α-cristobalite SiO2(101) surface with 4.9 single silanol groups per nm², band of the C-H stretch of CH bonded to two C and O (3 modes per cell) at the reacting site after the step O-H* + Hf(OiPr)4 → O-Hf(OiPr)3* + iPrOH, cell area 1.6 nm²; PBEsol (remark: such values missed their lab check in r2SCAN+rVV10; another conformer than in r2SCAN+rVV10; the product may have lower forms); intensity-weighted centroid of the harmonic frequencies 2895 cm⁻¹
a-CaMgSi2O6, reaction Ca-O + H2 → Ca-H + H-O of one molecule with one Ca-O bond, at one 2.45 Å bond picked for a low product, with the attacked Ca bonded to 5 O, and the leaving O to 1 Si, 1 Mg and 1 Ca at angles of 98° and 137° to the bond; transition-state theory on r2SCAN+rVV10 (remark: not checked against measurements; a learned potential made the glass; other bonds change too; includes the molecule's move from another atom, where it may react more easily; no tunnelling or back reaction); log10(A/s⁻¹) at 25 °C (ZPE term included in A) 12.0; log10(A/s⁻¹) at 400 °C (ZPE term included in A) 12.1; log10(A/s⁻¹) at 900 °C (ZPE term included in A) 12.0
Hf0.5Zr0.5O2, polar orthorhombic phase (Pca21), on a (011) polar-phase template at -1% epitaxial strain, in its own energetically favored orientation, one Hf16Zr16O64 quasirandom configuration; HSE06 on r2SCAN+rVV10 geometries (remark: not checked against measurements); calculated band-gap energy 5.72 eV
a free-standing (001) film of 6 cation layers cut from polar orthorhombic (Pca21) HfO2, polar axis c, 1×2 cell, with 2 × (OH⁻ added on the positive face and H⁺ added on the negative face), doped with 1 N for O and 1 F for O per 52 Å² cell, dopants in the outermost cation layer at the polarization's positive face; r2SCAN on r2SCAN+rVV10 geometries (remark: the same calculation in r2SCAN+rVV10 missed its lab check; includes a lasting rearrangement of the host); energy change on dopant segregation from the middle of the slab (negative if energetically preferred) -1.616 eV per N
SiMe3Cl adsorbed on fluorinated anatase TiO2(001), with 4.7 terminal F per nm², coverage 0.78 per nm², intact; r2SCAN+rVV10 (remark: the real surface's reconstruction is left out; at best metastable, as a reacted form is lower in r2SCAN+rVV10); deformation energy of the substrate 0.52 eV; ΔE_def of the adsorbate 0.05 eV; interaction energy of adsorbate and substrate frozen in their adsorbed geometries -1.13 eV; nonlocal correlation contribution to the adsorption energy (dispersion) -0.41 eV
vacant O site in amorphous In–Ga–Zn oxide (In:Ga:Zn = 3:2:1), Δμ = 0 relative to ½O2, E_F = CBM, sample 6 with 174 atoms; HSE06 (relaxed in HSE06) (remark: a learned potential made the glass; not checked against measurements); formation energy at the most stable site in charge state +2 1.73 eV
surface step RuH2(PF3)4(ads) → RuH(PF3)4(ads) + H(ads) on CsCl-structured RuSi(110) with mixed Ru/Si termination; harmonic transition-state theory on rev-vdW-DF2 (remark: this method missed its lab check on barriers); log10 of the reaction probability per gas-surface collision at 300 °C -0.9
amorphous In-Ga-O with In:Ga = 1:1, O atom (neighbours Ga at 1.85 Å (which has 5 O), Ga at 2.02 Å (5 O), In at 2.19 Å (6 O), In at 2.31 Å (6 O)), defect-free, melt-quenched sample 8, broadened by 1 eV, energy scale aligned to the experimental peak of ZnO; r2SCAN with a full core hole (remark: not checked against measurements; a learned potential made the glass); X-ray absorption cross section at the single peak of the oxygen K edge 1.16 Mb
amorphous In-Zn-O with In:Zn = 5:1, In atom (bonded to 6 O; to 5 O without the defect; 2.88 Å from the defect) at interstitial H (charge -1; as a hydroxyl; nearest metals Zn at 2.4 Å, In at 2.6 Å, In at 2.6 Å, In at 2.7 Å and In at 2.9 Å); r2SCAN (remark: such values missed their lab check, which had only other elements; a learned potential made the glass; metals trap two of the electrons, and in HSE06 such forms are almost never as stable as charge +1; includes a lasting rearrangement of the glass); ¹¹⁵In quadrupolar coupling constant C_Q 155 MHz; EFG tensor asymmetry 0.06
self-trapped holes (a peroxide at charge +2) in amorphous In-Ga-Zn oxide (In:Ga:Zn = 5:1:3), on atoms within a few Å of an O site at the VBM, initial bond lengths O–Zn 1.89 Å and O–In 2.07, 2.24, 2.24 Å; HSE06 (remark: a learned potential made the glass; not checked against measurements, and a related check on crystals missed; a single hole may be bound too weakly; one site in one model); charge-state transition level (+2/+1) under the CBM 0.82 eV; charge-state transition level (+2/+1) referenced to the VBM 1.10 eV
indium monophosphide, selenium substitutional on phosphorus adjacent to hydrogen in an interstitial position (Se_{P}–H_{i}), charge 0, C3v symmetry, atom: the defect's H, with 1 In as neighbours; r2SCAN; on-site IFC along the stiffest principal axis (rest of the lattice fixed) 6.49 eV/Å²; second-largest eigenvalue of the single-atom Hessian (all other atoms frozen) 1.79 eV/Å²; smallest eigenvalue of the on-site force-constant matrix with all other atoms held fixed 1.77 eV/Å²; H − D isotopic difference in harmonic zero-point vibrational energy (ZPVE) 49 meV
O-site N with added F close to the a-SiO2/a-InGaZnO4 interface, a-InGaZnO4 side of interface 1, d = 3.0 Å; HSE06 (remark: one site in one model; a metastable level; the glass itself may hold the carrier; includes a wider rearrangement of the stack; an unsure charge correction; its depth differs with its charge; this method missed its lab check); ε(+6/+5) − E_VBM, a-InGaZnO4 1.96 eV; ε(+3/+2) − E_VBM, a-InGaZnO4 1.94 eV; ε(+2/+1) − E_VBM, a-InGaZnO4 2.48 eV
Ge in place of one Ti atom 2.2 Å below the Ti(0001) surface; rev-vdW-DF2 (remark: this method missed its lab check on pure metals; magnetic, but relaxed without spin); E_sub (Ge replacing Ti, solid Ge and Ti as references) -1.34 eV; energy of segregation from the corresponding site 4.5 Å deep to this site (negative if favorable) 0.29 eV
the aqueous cleavage of the Al-O bond of AlF2(H2O)-OAl(OH)2(H2O) (a cluster model of Al2O3) by H3PO4, 3 further explicit waters, etchant at 1 mol/L, a path on which the metal first binds the new group; ωB97M-V/C-PCM//B3LYP-D4 (remark: this method missed its lab check; includes the metal's uptake of water; the metal may hold too few waters; forms with a further bridge, which can be much lower, were left out); Gibbs energy change ΔG for forming the prereaction complex from the separated reactants at 25 °C -43.8 kJ mol⁻¹; G(TS1) − G(separated reactants) for Al–O formation at 25 °C -31.6 kJ mol⁻¹; ΔG(separated reactants → intermediate) at 25 °C, with the bond still intact and a new ligand other than water on the metal -70.9 kJ mol⁻¹; Gibbs free energy of TS2 (Al–O bond cleavage) relative to the separated reactants at 25 °C -33.4 kJ mol⁻¹; Gibbs free energy of the product complex relative to the separated reactants at 25 °C -65.2 kJ mol⁻¹
amorphous oxide with a metal composition of In:Ga:Zn = 2:1:1, O atom (neighbours In at 2.05 Å (which has 5 O), In at 2.09 Å (6 O), In at 2.19 Å (6 O); 2.94 Å from the defect) at an O vacancy (charge 0; the missing O was bonded to 1 In, 2 Ga and 1 Zn; nearest metals Ga at 1.6 Å, Ga at 1.6 Å, In at 2.2 Å, Zn at 2.4 Å and In at 3.7 Å), 1 eV broadening, energies calibrated against the measured ZnO peak; r2SCAN with a full core hole (remark: not checked against measurements; a learned potential made the glass); σ_peak (O K-edge absorption, 1st of 2 peaks) 0.83 Mb; peak absorption cross section at the oxygen K edge (2nd peak out of 2) 0.82 Mb
pristine GaAs(110) after adsorption of 4.4 HBr/nm², reaction HBr(g) → HBr(surface, split or whole), 1.35 nm² surface cell; rev-vdW-DF2//r2SCAN+rVV10 (remark: r2SCAN+rVV10 missed its lab check on metals); mean energy change of the reaction on going from zero to this coverage -1.39 eV; mean differential reaction energy over the coverage step from 2.2 per nm² to this coverage -1.44 eV